First-principles data

compound & case & theory & remark & ionization potential (IP) [eV] \\
\hline
(100)-oriented orthorhombic CaMnO3 surface & d_slab = 8.0 Å & LDA & not the ground state & 5.83 \\